First-principles data

According to rVV10, Pt3Se4TeS in Cm, no. 8 has a S-wave velocity of the polycrystalline material of 1.854 km/s and a Debye temperature ΘD from the average sound velocity of 218.6 K.
At the PBEsol level, ordered HgSi0.25Ge0.75Te in P3m1, no. 156 (ε_biax = -0.75% in the (0001) plane) shows a mean atomic volume of 25.2 A^3/atom.
According to PBEsol, VTi2Ge2Si4 in C222, no. 21 has a DOS within ~0.2 eV of EF of 0.351 states/eV per atom, a G_Hill of 128.9 GPa, a polycrystalline Young's modulus (Hill) of 302.5 GPa, a ν (Hill average) of 0.173, a polycrystalline P-wave velocity of 7.794 km/s and a S-wave velocity of the polycrystalline material of 4.900 km/s.
According to LDA, AlLu2CaO in P4/mmm, no. 123 has a formation enthalpy of -1.48 eV/atom.
At the HSE06 level, eta-Ti3N2 shows a computed bandgap of 0.00 eV.
According to HSE12, RhCu in P4mm (on the lattice of PtCu) has a DOS within ~0.2 eV of EF of 0.602 states/eV per atom.
According to SOGGA, Ir2Te in P6_3/mmc, no. 194 has a mean atomic volume of 18.1 A^3/atom.
At the PBEsol level, Cu2GdMg in Fm-3m, no. 225 (remark: without LO-TO splitting) shows a highest Γ-point phonon frequency of 227 cm^-1.